{"compound": "monoclinic TiMoSe4", "space_group": "C2/m", "system": "two-dimensional crystal, number of layers: 2", "method": "HSE03", "calculated electronic band gap [eV]": 0.00}
{"compound": "hexagonal Zr3Pt2AuAl3 (10-10)", "space_group": "P-62m", "system": "11.8 Å thick film", "method": "r2SCAN", "near-Fermi-level density of states (DOS, window half-width ≈ 0.2 eV) [states/eV per atom]": 0.524}
{"compound": "cubic V6AlGe", "space_group": "Pm-3", "system": "point defect As_Ge, 1 out of 4", "method": "HSE06", "near-Fermi-level density of states (DOS, window half-width ≈ 0.4 eV) [states/eV per atom]": 0.631, "spin polarization near the Fermi level [%]": -34.19, "net spin magnetic moment per cell [Bohr magnetons]": 11.01, "highest spin magnetic moment among all atomic sites [Bohr magnetons]": 0.920}
{"compound": "rhombohedral PtNiO2 (11-20)", "space_group": "R-3m", "system": "8.5 Å thick film", "method": "PBEsol", "remark": "not the ground state", "mean NN distance [Å]": 1.916, "distance between the top and bottom atomic planes of the slab [Å]": 7.122, "min. internuclear distance [Å]": 1.879}
{"compound": "bct Sn (001)", "space_group": "I4/mmm", "system": "11.8 Å thick film", "measured": "Sn (I41/amd): mean surface energy = 0.673 J/m² (at melting point, in vacuum, zero creep)", "method": "PBEsol", "specific surface energy [J/m^2]": 0.50}
{"compound": "Ba2SiTe4", "space_group": "Ama2", "method": "SCAN", "remark": "doubtful: it includes the strain energy of another functional's geometry", "formation energy from the elements [eV/atom]": -1.21}
{"compound": "trigonal Ti3NbZn8", "space_group": "P3m1", "system": "point defect Ni_Zn (site 1 of 4), 1 out of 24", "method": "r2SCAN", "ΔE_sub [eV]": -0.05}
{"compound": "GeP", "system": "point defect Se_P in a sheet, 1 out of 24", "method": "HSE06", "calculated maximum gap around the Fermi energy [eV]": 1.902, "calculated energy gap between occupied and unoccupied states [eV]": 0.000}
{"compound": "tetragonal ScFe4As2", "space_group": "P42/mnm", "method": "PBEsol", "near-Fermi-level density of states (DOS, window half-width ≈ 0.4 eV) [states/eV per atom]": 0.999, "spin polarization near the Fermi level [%]": 3.14, "highest spin magnetic moment among all atomic sites [Bohr magnetons]": 1.048}
{"compound": "NiAgSe3", "system": "film with its surfaces parallel to the (010) planes, thickness ≈ 12 Å, indices referred to the ordered cell, S substituted for the outermost Se", "method": "HSE06", "remark": "doubtful", "workfunction [eV]": 5.78}
{"compound": "orthorhombic MgHgS2 (100)", "space_group": "Pna21", "system": "3.5 Å thick film", "method": "r2SCAN", "ionization potential [eV]": 6.05}
{"compound": "trigonal Ba3Si6N2O12", "space_group": "P-3", "system": "point defect As_N, 1 out of 4", "method": "SevenNet-0 (machine-learned potential)", "ΔE_sub [eV]": 6.17}
{"compound": "hexagonal BaAlGe", "space_group": "P63/mmc", "system": "neutral point defect Ba_i, 48-site supercell", "method": "vdW-DF3-opt2", "near-Fermi-level density of states (DOS, window half-width ≈ 0.4 eV) [states/eV per atom]": 0.437}
{"compound": "tetragonal TiRh5Zn2", "space_group": "I4/mmm", "method": "HSE06", "near-Fermi-level density of states (DOS, window half-width ≈ 0.4 eV) [states/eV per atom]": 0.381}
{"compound": "Ca3Cu2O5", "space_group": "Immm", "method": "optPBE-vdW", "remark": "doubtful: it includes the strain energy of another functional's geometry", "formation energy from the elements [eV/atom]": -2.24}
{"compound": "orthorhombic NbNiAs (001)", "space_group": "Pnma", "system": "3.6 Å thick film", "method": "r²SCAN+rVV10", "workfunction [eV]": 3.96}